According to r2SCAN, interstitial Cl in Ti3Ga2N in P4132 has a total magnetic moment of the cell with one extra Cl atom relative to the pristine cell of 0.00 Bohr magnetons.

At the r2SCAN level, the Clᵢ defect in HfTi₂C₃ in No. 71 shows a total magnetic moment of the cell with one extra Cl atom relative to the pristine cell of 0.00 Bohr magnetons.

At the r2SCAN level, interstitial Cl in Zr2AlC MAX phase in P63/mmc shows a total magnetic moment of the cell with one extra Cl atom relative to the pristine cell of 0.00 Bohr magnetons.

At the r2SCAN level, the Clᵢ defect in Hf₃GeN in No. 63 shows a total magnetic moment of the cell with one extra Cl atom relative to the pristine cell of 0.00 Bohr magnetons.

According to r2SCAN, interstitial Cl in ErNi2Al3 in P6/mmm (remark: 4f moments left out) has a total magnetic moment of the cell with one extra Cl atom relative to the pristine cell of 0.00 Bohr magnetons.

According to r2SCAN, the Clᵢ defect in Zr₈C₄O₃ in No. 12 has a total magnetic moment of the cell with one extra Cl atom relative to the pristine cell of 0.00 Bohr magnetons.

At the r2SCAN level, interstitial Cl in SrGd2O4 in Pnma shows a total magnetic moment of the cell with one extra Cl atom relative to the pristine cell of 1 Bohr magnetons.

At the r2SCAN level, the Clᵢ defect in Sr₅La₅CuNi₄O₂₀ in No. 1 shows a total magnetic moment of the cell with one extra Cl atom relative to the pristine cell of 1 Bohr magnetons.